First-principles data

formula & functional & energy from the start [eV] \\
\hline
Si: silicon with 3 Si and 1 H added, in charge state +1, structure e9d708 & r²SCAN & -0.92 \\
HfO2: the (−111) surface of monoclinic HfO2 with 1 N and 3 H added, and 2 O removed, structure 683c87 & PBEsol & -1.85 \\
Al2O3: the α-Al2O3(0001) surface with 2 F and 2 H added, structure 6f907d & PBEsol & -0.32 \\
MgO: MgO with 1 C, 2 O, 1 Ti and 1 H added, and 1 Mg removed, in charge state +1, structure 486d25 & PBEsol & -10.27 \\
SiO2: α-quartz with 1 B, 1 Na and 1 H added, and 1 O removed, in charge state +2, structure c4ad20 & PBEsol & -3.43 \\
SiC: 4H-SiC with 3 Si added and 2 C removed, structure 3f1170 & PBEsol & -2.23 \\
structure 549946 of the −2 charged defect created in GaAs by removal of 1 Ga and incorporation of 1 B and 2 H & PBEsol & 0.00 \\
GaN: GaN with 1 O and 3 H added, and 1 Ga and 1 N removed, in charge state +1, structure 6a06c5 & r²SCAN & -3.39 \\
AlN: AlN with 1 C, 1 Si and 2 H added, and 1 Al and 1 N removed, structure 1dfdd0 & r²SCAN & -1.03 \\
Ge: germanium with 1 As added and 2 Ge removed, in charge state +1, structure 7505e7 & PBEsol & -0.39 \\
ZrO2: monoclinic ZrO2 with 3 O removed, in charge state +1, structure b2327a & r²SCAN & -0.72 \\
MoS2: monolayer MoS2 with 1 Mo, 1 N and 2 O added, and 2 S removed, structure bb8887 & r²SCAN & 0.05 \\
Cu: the Cu(100) surface with 1 Cu and 2 Si added, structure b6c639 & PBEsol & -0.90 \\
CdTe: CdTe with 1 In and 1 P added, and 1 Cd and 2 Te removed, in charge state −2, structure c196c7 & r²SCAN & -0.44 \\